Simulation summary

## α-cristobalite SiO2(101) with 4.9 single silanols per nm², O atom (in C7H17HfN2O2; bonded to C and Hf; one of 2 alike) of the adsorbed product of the step O-Hf(NEtMe)3* + HCOOH → O-Hf(NEtMe)2(O2CH)* + HNEtMe (earlier: Hf(NEtMe)4 binds at O-H and loses NEtMe as HNEtMe), coverage 0.61 per nm²
HSE06 ΔSCF on r²SCAN+rVV10 geometries results
remark: its lab check passed, but had no case like this; the product may have lower forms; less sure, as electrons probably drifted into a level that the hole pulls down
O 1s BE (vs. E_vac of the adsorbate-free surface, one-point calibration to experiment): 538.52 eV
ΔBE(O 1s) vs. the substrate peak: 0.57 eV

## wurtzite (B4) ZnO with a bare (10-10) surface, surface O atom (bonded to H and 3 Zn; level with the adsorbate-free surface's top heavy atom) beside the adsorbed product of the step N2H4 → NHNH2* + H* (N2H4 dissociates at a bond to H), surface coverage 0.75 nm⁻²
HSE06 ΔSCF on r²SCAN+rVV10 geometries results
remark: the product may have lower forms
O 1s BE (vs. E_vac of the adsorbate-free surface, one-point calibration to experiment): 537.22 eV
ΔBE(O 1s) vs. the substrate peak: 1.85 eV

## bare MgO(100) surface, surface O atom (bonded to 5 Mg, and to Cl of the adsorbate; 0.2 Å above the adsorbate-free surface's top heavy atom) beside intact adsorbed ClF3, surface coverage 0.71 nm⁻²
r²SCAN ΔSCF on r²SCAN+rVV10 geometries results
remark: its lab check passed, but had no case like this; at best metastable, as a reacted form is lower; less sure, as electrons probably drifted into a level that the hole pulls down
O 1s BE (vs. E_vac of the adsorbate-free surface, one-point calibration to experiment): 535.15 eV
ΔBE(O 1s) vs. the substrate peak: 1.28 eV
final-state (screening) contribution to the O 1s binding energy shift from the substrate line: -0.69 eV

## amorphous Al2O3 between TaN(001) electrodes, O atom (bonded to 4 Al at 1.78 to 2.16 Å; 5.2 Å into the amorphous Al2O3 from the electrode's outer plane) in a stack
PBEsol ΔSCF on r²SCAN geometries results
remark: atoms' shifts narrowly missed their lab check; one small model of the interface; the stack has a lower, rebuilt form; the oxide's binding energies are probably too high
Fermi-level-referenced O 1s binding energy (calibrated with one measured line): 533.14 eV

## OH-terminated amorphous InGaZnO4 (6.9 OH nm⁻²), surface O atom (bonded to Ga and In, and to Ta of the adsorbate; 0.4 Å below the adsorbate-free surface's top heavy atom) beside the adsorbed product of the step O-Ta(NMe2)4* + H2O → O-Ta(NMe2)3(OH)* + HNMe2 (earlier: Ta(NMe2)5 binds at O-H and loses NMe2 as HNMe2), surface coverage 0.86 nm⁻²
HSE06 ΔSCF on r²SCAN+rVV10 geometries results
remark: its lab check passed, but had no case like this; one small patch, and a learned potential made the glass; the surface is metastable, as it has a lower form; the product may have lower forms
O 1s BE (vs. E_vac of the adsorbate-free surface, one-point calibration to experiment): 534.84 eV
ΔBE(O 1s) vs. the substrate peak: 0.31 eV

## clean hexagonal La2O3(0001), O atom (bonded to C, and to 2 La of the surface) of intact adsorbed HCOOH, surface coverage 0.83 nm⁻²
r²SCAN ΔSCF on r²SCAN+rVV10 geometries results
remark: its lab check passed, but had no case like this; at best metastable, as a reacted form is lower; a bond of the surface opens; a little less sure, as it converged slowly
O 1s BE (vs. E_vac of the adsorbate-free surface, one-point calibration to experiment): 535.16 eV

## chlorinated α-Al2O3(0001) slab with a terminal Cl density of 5.1 nm⁻² and a bridging OH density of 5.1 nm⁻², surface O atom (bonded to 2 Al, and to Si of the adsorbate; 2.0 Å below the adsorbate-free surface's top heavy atom) beside the adsorbed product of the step O-H* + SiH(NMe2)3 → O-SiH(NMe2)2* + HNMe2, surface coverage 0.73 nm⁻²
HSE06 ΔSCF on r²SCAN+rVV10 geometries results
remark: its lab check passed, but had no case like this; the product may have lower forms
O 1s BE (vs. E_vac of the adsorbate-free surface, one-point calibration to experiment): 539.15 eV
ΔBE(O 1s) vs. the substrate peak: 1.07 eV

## hydroxylated anatase TiO2(001) surface (4.7 terminal OH/nm²), surface O atom (bonded to Ti, and to Ti of the adsorbate; 0.4 Å below the adsorbate-free surface's top heavy atom) beside the adsorbed product of the step O-H* + TiI4 → O-TiI3* + HI, surface coverage 0.78 nm⁻²
HSE06 ΔSCF on r²SCAN+rVV10 geometries results
remark: its lab check passed, but had no case like this; the real surface's full reconstruction is left out; the product may have lower forms
O 1s BE (vs. E_vac of the adsorbate-free surface, one-point calibration to experiment): 535.59 eV
ΔBE(O 1s) vs. the substrate peak: -0.17 eV

## amorphous Ta2O5 with 4.7 OH per nm², surface O atom (bonded to Ta, and to Hf of the adsorbate; 1.0 Å below the adsorbate-free surface's top heavy atom) beside the adsorbed product of the step O-H* + O-Hf(NMe2)3* → (O)2Hf(NMe2)2* + HNMe2 (earlier: Hf(NMe2)4 binds at O-H and loses NMe2 as HNMe2), coverage 0.79 per nm²
r²SCAN ΔSCF on r²SCAN+rVV10 geometries results
remark: its lab check passed, but had no case like this; one small patch, and a learned potential made the glass; the surface is metastable, as it has a lower form; the product may have lower forms
O 1s BE (vs. E_vac of the adsorbate-free surface, one-point calibration to experiment): 534.60 eV
ΔBE(O 1s) vs. the substrate peak: -0.63 eV
O 1s CLS in the initial-state approximation, relative to the substrate peak: -0.65 eV
final-state (screening) contribution to the O 1s binding energy shift from the substrate line: 0.02 eV

## bare monoclinic-phase HfO2 (001) substrate, surface O atom (bonded to 2 Hf; level with the adsorbate-free surface's top heavy atom) beside reacted Cl2 (split into Cl (on Hf) and Cl (on O)), surface coverage 0.95 nm⁻²
HSE06 ΔSCF on r²SCAN+rVV10 geometries results
remark: its lab check passed, but had no case like this; the surface is metastable, as it has a lower form; other products may be lower
O 1s BE (vs. E_vac of the adsorbate-free surface, one-point calibration to experiment): 534.99 eV
ΔBE(O 1s) vs. the substrate peak: -1.05 eV

## bare Ru(0001) slab, O atom (bonded to C and Ti) of intact adsorbed Ti(OiPr)4, surface coverage 0.63 nm⁻²
r²SCAN ΔSCF on r²SCAN+rVV10 geometries results
remark: its lab check passed, but had no case like this; a charge-transfer final state, so the main line may lie higher
O 1s core-level binding energy relative to EF (calibrated against one experimental peak): 531.34 eV

## Ge(100)-(2×1), with one OH and one H on each dimer, and every OH on the same side of the row, surface O atom (bonded to H, and to Hf of the adsorbate; 0.2 Å below the adsorbate-free surface's top heavy atom) beside reacted Hf(NMe2)4 (turned into C8H26HfN4O (with H2O from the slab, on Ge and O)), coverage 0.78 per nm²
r²SCAN ΔSCF on r²SCAN+rVV10 geometries results
remark: its lab check passed, but had no case like this; other products may be lower
O 1s BE (vs. E_vac of the adsorbate-free surface, one-point calibration to experiment): 534.79 eV

## AlN(0001), with OH on three in four of the top Al atoms and H2O on the rest, surface O atom (bonded to H and Al; accepting an H bond from N, donating an H bond to O; level with the adsorbate-free surface's top heavy atom) beside reacted NH3 (turned into NH4 (with H from the slab, with no bond to the surface)), coverage 1.00 per nm²
r²SCAN ΔSCF on r²SCAN+rVV10 geometries results
remark: its lab check passed, but had no case like this; the slab has an unscreened polarization field; the surface is metastable, as it has a lower form; the slab's own field lowers the top's lines by roughly 0.55 eV against the substrate's; other products may be lower
O 1s BE (vs. E_vac of the adsorbate-free surface, one-point calibration to experiment): 536.04 eV

## bixbyite In2O3 exposing an adsorbate-free (111) plane, surface O atom (bonded to H and 3 In; 0.1 Å above the adsorbate-free surface's top heavy atom) beside reacted H2S (split into SH (on In) and H (on O)), surface coverage 0.56 nm⁻²
PBEsol ΔSCF on r²SCAN+rVV10 geometries results
remark: its lab check passed, but had no case like this; other products may be lower
O 1s BE (vs. E_vac of the adsorbate-free surface, one-point calibration to experiment): 537.04 eV
ΔBE(O 1s) vs. the substrate peak: 1.94 eV

## 0.5 ML O(3-fold hollow)/W(110)-(2×1), O atom (in CH3O; bonded to C, and to 3 W of the surface) of the adsorbed product of the step MeOH → OMe* + H* (MeOH dissociates at a bond to H), surface coverage 0.88 nm⁻²
r²SCAN ΔSCF on r²SCAN+rVV10 geometries results
remark: its lab check passed, but had no case like this; the product may have lower forms
O 1s core-level binding energy relative to EF (calibrated against one experimental peak): 532.28 eV

## hydroxylated m-ZrO2(001) at a bridging OH coverage of 7.5 nm⁻², surface O atom (bonded to 2 Zr, and to Hf of the adsorbate; 0.8 Å below the adsorbate-free surface's top heavy atom; one of 2 alike) beside the adsorbed product of the step O-HfCl3* + H2O → O-HfCl2(OH)* + HCl (earlier: HfCl4 binds at O-H and loses Cl as HCl), surface coverage 0.93 nm⁻²
HSE06 ΔSCF on r²SCAN+rVV10 geometries results
remark: its lab check passed, but had no case like this; the product may have lower forms
O 1s BE (vs. E_vac of the adsorbate-free surface, one-point calibration to experiment): 534.91 eV
ΔBE(O 1s) vs. the substrate peak: -0.14 eV

## bare Ta(110) slab, O atom (in CO; bonded to C, and to 2 Ta of the surface) of reacted W(CO)6 (split into C5O5W (on Ta) and CO (on Ta)), surface coverage 0.81 nm⁻²
PBEsol ΔSCF on r²SCAN+rVV10 geometries results
remark: its lab check passed, but had no case like this; other products may be lower
O 1s core-level binding energy relative to EF (calibrated against one experimental peak): 531.87 eV